At the HSE06 on r²SCAN geometries level, an O atom (bonded to 1 Ga and 3 Zn; 3.39 Å from the defect) at an O vacancy holding one H (charge -1; as H on metal; the missing O was bonded to 4 Zn; nearest metals Zn at 1.6 Å, Zn at 1.8 Å, Zn at 1.8 Å, Zn at 2.3 Å and Zn at 3.1 Å) in a-InGaZnO (In:Ga:Zn = 1:3:6) (remark: such values missed their lab check; a learned potential made the glass; metals trap two of the electrons, and in HSE06 such forms are almost never as stable as charge +1) shows a ¹⁷O quadrupole coupling constant (C_Q) of 2.69 MHz.
According to r2SCAN, an O atom (bonded to 1 In and 3 Zn; 2.84 Å from the defect) at interstitial H (charge -1; as a hydroxyl; nearest metals Zn at 2.3 Å, Zn at 2.3 Å, Zn at 2.6 Å, In at 2.6 Å and In at 2.6 Å) in amorphous indium zinc oxide with an atomic In:Zn ratio of 1:5 (remark: such values missed their lab check; a learned potential made the glass; metals trap two of the electrons, and in HSE06 such forms are almost never as stable as charge +1) has a ¹⁷O quadrupole coupling constant (C_Q) of -2.85 MHz and an EFG asymmetry parameter η of 0.36.
At the r2SCAN level, an O atom (bonded to 3 Ga; 2.95 Å from the defect) at an O vacancy with one H 3.9 Å away (charge +1; as H on metal; the missing O was bonded to 3 Ga; the metals nearest to the vacant site are Ga at 1.8 Å, Ga at 2.1 Å, Ga at 2.4 Å, Ga at 2.9 Å and Ga at 3.2 Å) in amorphous gallium zinc oxide with an atomic Ga:Zn ratio of 5:1 (remark: such values missed their lab check; a learned potential made the glass) shows a ¹⁷O quadrupole coupling constant (C_Q) of 5.42 MHz and an EFG asymmetry parameter η of 0.19.
According to LAK on r²SCAN geometries, an O atom (bonded to 2 In and 1 Ga; 3.37 Å from the defect) at an O vacancy (charge 0; the missing O was bonded to 1 In, 2 Ga and 1 Zn; nearest metals In at 1.6 Å, Ga at 1.6 Å, Ga at 2.7 Å, Zn at 3.1 Å and Ga at 3.2 Å) in a-InGaZnO (In:Ga:Zn = 3:2:1) (remark: such values missed their lab check; a learned potential made the glass; the structure isn't a minimum in HSE06) has a ¹⁷O quadrupole coupling constant (C_Q) of 3.70 MHz.
At the r2SCAN level, an O atom (bonded to 2 Ga and 1 Zn; 2.89 Å from the defect) at an O vacancy holding one H (charge -1; as H on metal; the missing O was bonded to 2 Ga and 1 Zn; nearest metals Ga at 1.8 Å, Ga at 1.8 Å, Zn at 2.4 Å, Zn at 3.0 Å and Zn at 3.3 Å) in amorphous Ga-Zn oxide (Ga:Zn = 1:1) (remark: such values missed their lab check; a learned potential made the glass; metals trap two of the electrons) shows a ¹⁷O quadrupole coupling constant (C_Q) of 4.28 MHz and an EFG asymmetry parameter η of 0.68.
At the LAK on r²SCAN geometries level, an O atom (bonded to 2 Ga and 2 Zn; 2.94 Å from the defect) at interstitial H (charge -1; as H on metal; nearest metals Zn at 1.7 Å, Ga at 1.7 Å, Ga at 2.8 Å, Ga at 3.0 Å and Ga at 3.4 Å) in amorphous gallium zinc oxide with an atomic Ga:Zn ratio of 2:1 (remark: such values missed their lab check; a learned potential made the glass; usually not the lowest form at this charge) shows a ¹⁷O quadrupole coupling constant (C_Q) of 2.42 MHz.
According to HSE06 on r²SCAN geometries, an O atom (bonded to 3 In and 1 Zn; 2.27 Å from the defect) at interstitial H (charge +1; as a hydroxyl; nearest metals Zn at 2.4 Å, In at 2.6 Å, Zn at 2.8 Å, In at 2.9 Å and In at 2.9 Å) in amorphous indium zinc oxide with an atomic In:Zn ratio of 2:1 (remark: such values missed their lab check; a learned potential made the glass) has a ¹⁷O quadrupole coupling constant (C_Q) of 2.18 MHz.
At the LAK on r²SCAN geometries level, an O atom (bonded to 3 In; 3.09 Å from the defect) at an O vacancy holding two H (charge +2; as one H on metal and a hydroxyl; the missing O was bonded to 1 In and 2 Ga; nearest metals Ga at 1.9 Å, In at 2.2 Å, Ga at 2.5 Å, Ga at 2.8 Å and Ga at 3.6 Å) in amorphous indium gallium oxide with an atomic In:Ga ratio of 1:2 (remark: such values missed their lab check; a learned potential made the glass) shows a ¹⁷O quadrupole coupling constant (C_Q) of 4.55 MHz.
According to HSE06 on r²SCAN geometries, an O atom (bonded to 3 Ga; 3.97 Å from the defect) at interstitial H (charge -1; as a hydroxyl; nearest metals Ga at 2.4 Å, Ga at 2.5 Å, Ga at 2.8 Å, Ga at 3.0 Å and Ga at 3.0 Å) in amorphous Ga2O3 (a-Ga2O3) (remark: such values missed their lab check; a learned potential made the glass; metals trap two of the electrons; includes a lasting rearrangement of the glass) has a ¹⁷O quadrupole coupling constant (C_Q) of 6.16 MHz.
At the r2SCAN level, an O atom (bonded to 4 In; 2.44 Å from the defect) at an O vacancy holding one H (charge +1; as H on metal; the missing O was bonded to 4 In; nearest metals In at 2.0 Å, In at 2.4 Å, In at 2.5 Å, In at 2.7 Å and Zn at 3.1 Å) in amorphous indium zinc oxide with an atomic In:Zn ratio of 5:1 (remark: such values missed their lab check; a learned potential made the glass) shows a ¹⁷O quadrupole coupling constant (C_Q) of 2.39 MHz and an EFG asymmetry parameter η of 0.20.
According to HSE06 on r²SCAN geometries, an O atom (bonded to 3 In and 1 Zn at 2.02 to 2.26 Å) in a-InGaZnO (In:Ga:Zn = 3:1:1) (defect-free, melt-quenched sample 7) (remark: such values missed their lab check; a learned potential made the glass) has a ¹⁷O quadrupole coupling constant (C_Q) of 2.32 MHz.
At the r2SCAN level, an O atom (bonded to 4 In; 2.66 Å from the defect) at an O vacancy with one H 2.5 Å away (charge -1; as H on metal; the missing O was bonded to 1 In and 3 Zn; the metals nearest to the vacant site are In at 1.6 Å, Zn at 1.8 Å, Zn at 1.8 Å, Zn at 2.1 Å and In at 3.4 Å) in amorphous indium zinc oxide with an atomic In:Zn ratio of 1:2 (remark: such values missed their lab check; a learned potential made the glass; it may ionize in a larger cell; metals trap two of the electrons, and in HSE06 such forms are almost never as stable as charge +1) shows a ¹⁷O quadrupole coupling constant (C_Q) of -1.89 MHz and an EFG asymmetry parameter η of 0.37.
At the r2SCAN level, an O atom (bonded to 1 In and 3 Ga; to 1 In and 2 Ga without the defect; 2.55 Å from the defect) at an O vacancy with one H 5.5 Å away (charge +1; as H on metal; the missing O was bonded to 1 In and 2 Ga; the metals nearest to the vacant site are Ga at 1.8 Å, Ga at 2.1 Å, In at 2.3 Å, Ga at 2.8 Å and Ga at 3.3 Å) in a-InGaZnO (In:Ga:Zn = 2:3:1) (remark: such values missed their lab check; a learned potential made the glass) shows a ¹⁷O quadrupole coupling constant (C_Q) of -2.26 MHz and an EFG asymmetry parameter η of 0.75.
According to LAK on r²SCAN geometries, an O atom (bonded to 3 In and 1 Ga; 3.18 Å from the defect) at an O vacancy (charge +2; the missing O was bonded to 4 In; nearest metals In at 2.2 Å, In at 2.4 Å, In at 2.6 Å, In at 2.7 Å and In at 3.5 Å) in amorphous indium gallium oxide with an atomic In:Ga ratio of 2:1 (remark: such values missed their lab check; a learned potential made the glass) has a ¹⁷O quadrupole coupling constant (C_Q) of -2.35 MHz.
According to r2SCAN, an O atom (bonded to 1 In, 1 Ga and 2 Zn; 2.69 Å from the defect) at an O vacancy holding one H (charge +1; as H on metal; the missing O was bonded to 2 In, 1 Ga and 1 Zn; nearest metals Ga at 1.9 Å, In at 2.3 Å, Zn at 2.5 Å, In at 2.7 Å and In at 3.9 Å) in a-InGaZnO (In:Ga:Zn = 4:1:1) (remark: such values missed their lab check; a learned potential made the glass) has a ¹⁷O quadrupole coupling constant (C_Q) of -3.59 MHz and an EFG asymmetry parameter η of 0.72.
At the HSE06 on r²SCAN geometries level, an O atom (bonded to 3 Ga at 1.82 to 2.12 Å) in amorphous indium gallium oxide with an atomic In:Ga ratio of 1:5 (defect-free, melt-quenched sample 3) (remark: such values missed their lab check; a learned potential made the glass; the sign means little, as η is near 1) shows a ¹⁷O quadrupole coupling constant (C_Q) of 5.45 MHz.
At the HSE06 on r²SCAN geometries level, an O atom (bonded to 4 Zn; 3.38 Å from the defect) at an O vacancy holding one H (charge +1; as H on metal; the missing O was bonded to 5 Zn; nearest metals Zn at 2.1 Å, Zn at 2.1 Å, Zn at 2.4 Å, Zn at 2.4 Å and Zn at 2.8 Å) in amorphous gallium zinc oxide with an atomic Ga:Zn ratio of 1:5 (remark: such values missed their lab check; a learned potential made the glass) shows a ¹⁷O quadrupole coupling constant (C_Q) of 2.06 MHz.
According to HSE06 on r²SCAN geometries, an O atom (bonded to 2 In and 1 Ga; 3.18 Å from the defect) at an O vacancy with one H 3.2 Å away (charge -1; as H on metal; the missing O was bonded to 1 In, 1 Ga and 1 Zn; the metals nearest to the vacant site are In at 1.7 Å, In at 2.0 Å, In at 2.3 Å, Zn at 2.3 Å and Zn at 3.7 Å) in a-InGaZnO (In:Ga:Zn = 5:1:6) (remark: such values missed their lab check; a learned potential made the glass; the structure isn't a minimum in HSE06; metals trap two of the electrons, and in HSE06 such forms are almost never as stable as charge +1) has a ¹⁷O quadrupole coupling constant (C_Q) of 3.98 MHz.
At the LAK on r²SCAN geometries level, an O atom (bonded to 3 Ga; 2.34 Å from the defect) at interstitial H (charge -1; as H on metal; nearest metals Ga at 1.6 Å, Zn at 2.4 Å, Ga at 2.8 Å, Zn at 2.9 Å and Ga at 3.0 Å) in a-InGaZnO (In:Ga:Zn = 1:4:1) (remark: such values missed their lab check; a learned potential made the glass; usually not the lowest form at this charge) shows a ¹⁷O quadrupole coupling constant (C_Q) of 5.33 MHz.
At the LAK on r²SCAN geometries level, an O atom (bonded to 2 In and 1 Ga; 2.54 Å from the defect) at an O vacancy (charge +2; the missing O was bonded to 3 In; nearest metals In at 2.7 Å, In at 2.7 Å, Ga at 2.8 Å, In at 2.9 Å and In at 3.2 Å) in amorphous indium gallium oxide with an atomic In:Ga ratio of 1:1 (remark: such values missed their lab check; a learned potential made the glass) shows a ¹⁷O quadrupole coupling constant (C_Q) of 4.74 MHz.
According to LAK on r²SCAN geometries, an O atom (bonded to 1 In, 1 Ga and 1 Zn; 3.09 Å from the defect) at an O vacancy (charge +2; the missing O was bonded to 2 In and 1 Ga; nearest metals Ga at 2.4 Å, In at 2.4 Å, In at 2.4 Å, Zn at 3.0 Å and In at 3.6 Å) in a-InGaZnO (In:Ga:Zn = 1:2:1) (remark: such values missed their lab check; a learned potential made the glass) has a ¹⁷O quadrupole coupling constant (C_Q) of 5.37 MHz.
According to r2SCAN, an O atom (bonded to 4 In at 2.10 to 2.21 Å) in a-InGaZnO (In:Ga:Zn = 10:1:1) (defect-free, melt-quenched sample 5) (remark: such values missed their lab check; a learned potential made the glass; the sign means little, as η is near 1) has a ¹⁷O quadrupole coupling constant (C_Q) of -2.22 MHz and an EFG asymmetry parameter η of 0.95.